Calculated properties

rhombohedral Sc2CO (R-3m, No. 166)
functional: LAK
remark: doubtful: the gap is so narrow that the bands may be crossed or inverted
calculated direct band gap: 0.656 eV

GaBP2 (P3m1), -1% biaxial strain in the (0001) plane
functional: DFT-PBEsol
remark: without LO-TO splitting
highest phonon wavenumber at q = 0 (without LO–TO splitting): 711 cm⁻¹

monoclinic AlSc5GaN7 (Cm, No. 8)
functional: DFT (LDA)
hole effective mass (harmonic mean over directions): 0.467 m0

cubic BZO
functional: LAK
calculated direct band gap: 4.141 eV
measured: smallest direct gap = 5.3 eV (cubic perovskite, Gamma-Gamma)

Cd2AlNbS6 (R3)
functional: DFT-PBE
remark: doubtful
hole effective mass (harmonic mean over directions): 0.410 m0

orthorhombic NbVSe5 (Pmn2_1, No. 31)
functional: PET-OMAD-S (machine-learned potential)
remark: doubtful: it relaxed to a cell whose proportions differ from the given one's by over 8%
G_Hill: 8.93 GPa
E_Hill: 23.28 GPa
VRH Poisson's ratio: 0.303
polycrystalline longitudinal sound velocity: 2.505 km s⁻¹
vt (polycrystal): 1.331 km s⁻¹
Debye temperature ΘD from the average sound velocity: 150.7 K

hexagonal ordered Sn0.5Ge0.5 (P6_3mc, No. 186), ε_[0001] = +1.2%, uniaxial
functional: DFT (r2SCAN)
DOS within ~0.2 eV of EF: 0.019 states/eV per atom
E_strain: 1.493 meV per atom
tension-positive uniaxial stress: 1.400 GPa

rhombohedral ordered Ga0.5Al0.5P (R3m, No. 160), using the InAlP2 cell parameters
functional: DFT-PBEsol
⟨dNN⟩: 2.455 Å
mean distance between the gallium site and the 4 closest atoms: 2.457 Å

trigonal Al3PAs2 (P3m1, No. 156), external pressure of 1 GPa
functional: r2SCAN+D3(BJ)
cell volume per atom: 21.6 A^3/atom

monoclinic ordered ZrSb1.25P0.75 (Pm, No. 6)
functional: PET-OMat-S (machine-learned potential)
G_Hill: 35.77 GPa
E_Hill: 92.81 GPa

RbLuSbI (R3m), at 4 GPa
functional: DFT-PBEsol
calculated direct band gap: 1.184 eV

monoclinic indium germanate, ε_[010] = +2%, uniaxial
functional: DFT-PBEsol
me*: 0.23 m0

monoclinic ordered Sn0.25Ge0.75Se (Pm, No. 6), ε_[010] = -1.2%, uniaxial
functional: hybrid DFT (HSE06)
calculated bandgap: 1.04 eV

hexagonal ordered Si0.5Sn0.5 (P6_3mc, No. 186)
functional: DFT (r2SCAN)
calculated direct band gap: 0.381 eV

trigonal Ga2InPSb2 (P3m1, No. 156)
functional: PET-OMat-S (machine-learned potential)
ΔEf: -0.10 eV per atom

AuAlCl4 (C2/m)
functional: PBE+D3(BJ)
ΔEf: -1.00 eV per atom

rhombohedral As2FeAlSe6 (R3m, No. 160)
functional: DFT (LDA)
magnetic moment: 0.26 μ_B/atom

rhombohedral ordered GaP0.2As0.8 (R3m, No. 160), +1% equibiaxial strain in (0001)
functional: DFT (r2SCAN)
me*: 0.07 m0

monoclinic MgCu2TiO4 (C2/m, No. 12), +1% equibiaxial strain in (100)
functional: DFT-PBE
lattice parameter a: 11.57 Å
b: 3.091 Å
unit-cell parameter c: 5.385 Å
volumetric mass density: 4.601 g/cm3
⟨dNN⟩: 1.890 Å
d_min(O–first shell): 1.842 Å

tetragonal NbTiCSi (P4/mmm, No. 123)
functional: MACE-MPA-0 (machine-learned potential)
ΔEf: -0.15 eV per atom

Al2PAs (R3m)
functional: MACE-MPA-0 (machine-learned potential)
cell volume per atom: 21.9 A^3/atom

wurtzite tin carbide
functional: DFT-PBE
remark: doubtful
ε∞ (isotropic average): 10.31

chromium(III) oxychloride (CrOCl), free-standing 2D crystal
functional: hybrid DFT (HSE06)
largest on-site spin moment: 2.931 Bohr magnetons

rhombohedral AsSbSTe2 (R3m, No. 160)
functional: SevenNet-0+D3(BJ) (machine-learned potential)
G_Hill: 6.24 GPa
E_Hill: 17.78 GPa
C11: 57.80 GPa
C12: 43.91 GPa
C13: 29.68 GPa
C33: 42.84 GPa